0.9 µm of Ga2AsP, doped to 1e15 cm⁻³ / VASP (mBJ) (remark: an upper limit) / log₁₀ J_tun at breakdown -20 A/cm²
MgO: MgO with 1 C and 2 O added, and 2 Mg removed, in charge state −2, structure f7ca1a / our DFT code (PBEsol) / energy relative to the starting structure -0.77 eV
homoepitaxial Rh(100) film grown at 700 K and 10 ML/s / PBE hop and exchange barriers with kinetic Monte Carlo / share of atoms swapped into the seed layer 0.0 %
CaMgS2 (space group R-3m) / r2SCAN meta-GGA / enthalpy of formation -2.04 eV atom⁻¹